Calculated properties

BAlP2 in P3m1 by PET-MAD-S 1.6 (machine-learned potential) => bulk modulus 96 GPa
fluorite-type strontium dichloride in Fm-3m by r2SCAN => bulk modulus 38 GPa; vs measured: bulk modulus = 33.5 GPa (fluorite, single crystal, 300 K, adiabatic, Hill average from single-crystal elastic constants, ultrasonic pulse)
Fe2RuNi in P4/mmm by PET-OMat-S (machine-learned potential) (remark: not the ground state) => bulk modulus 155 GPa
platinum by PET-OMat-S (machine-learned potential) => bulk modulus 250 GPa; vs measured: bulk modulus = 276 GPa (fcc, 298 K, annealed)
LaIn3 in Pm-3m by PET-OMAD-S (machine-learned potential) => bulk modulus 58 GPa
AuCu3-type YSn3 in Pm-3m by LDA => bulk modulus 69 GPa
BaSrAs4O12 in P2/m by MACE-MPA-0+D3(BJ) (machine-learned potential) => bulk modulus 112 GPa
Ir2Pd2GeSi3 in Pm by PET-OMat-S (machine-learned potential) => bulk modulus 162 GPa
In3GaNAs3 in Pmm2 by PBEsol => bulk modulus 70 GPa
HfCu in Pm-3m by PBEsol => bulk modulus 142 GPa
InGaSc2N4 in P-42m by SevenNet-l3i5+D3(BJ) (machine-learned potential) => bulk modulus 146 GPa
TiMo3 in Cmmm by EAM (force field) => bulk modulus 209 GPa
MgBeSe2 in R-3m by PBEsol => bulk modulus 78 GPa
SnPbSi in P3m1 by PET-MAD-S 1.6 (machine-learned potential) (remark: doubtful: it relaxed to a cell whose proportions differ from the given one's by over 8%) => bulk modulus 45 GPa
Mn2ZrTiO6 in R3 by SevenNet-l3i5 (machine-learned potential) => bulk modulus 147 GPa
TaWMo2Se8 in Pmm2 by GFN1-xTB (tight binding) => bulk modulus 51 GPa